Computed values

formula, symmetry, method, Na-induced volumetric strain with respect to the empty framework [%], average voltage for complete sodium deintercalation [V], avg. E_bind of Na in the lattice [eV per atom], decomposition energy after full sodium extraction (negative if stable) [meV/atom], hull distance of the fully Na-depleted structure [meV/atom]
monoclinic NaCu2F6, "C2/m, monoclinic", DFT-r2SCAN, 11.0, 5.65, 5.65, 45, 45